Simulation summary

The reaction MoCl5 → MoCl4* + Cl* at a full inhibitor layer of 1-hexene (bound by BuCHCH2 → C6H11* + ½ H2; 0.7 per nm²) on Mo(110) (clean surface) (lateral cell area 1.54 nm², under 10 Pa of gas) was studied in transition-state theory on r2SCAN+rVV10 (remark: not checked against measurements; an upper limit; with estimated vibrations), where its log10 of the fraction of impinging molecules that react at 400 °C equals 0.0.